Calculated properties

Crystal, Symmetry, System, Theory, Result
In2AlSb3, I-4m2, "(001) surface, ending in half a plane of In over Sb and Al, from the bulk band edges", r²SCAN+rVV10, CBM depth below vacuum 3.84 eV
Ba2VN3, "Cmce, no. 64", "neutral nitrogen vacancy, 8f (0, 0.1, 0.37), under nitrogen-rich growth conditions", DFT-r2SCAN, unrelaxed formation energy E_f 3.83 eV
CuHgInTe3(100), "Cm, no. 8", "outermost layer HgTe, subsurface CuTe", r²SCAN+rVV10, work function Φ 5.19 eV
Cu2ZnSi0.333Ge0.667Te4, I-42m, random alloy, DFT-HSE06, calculated bandgap energy 0.56 eV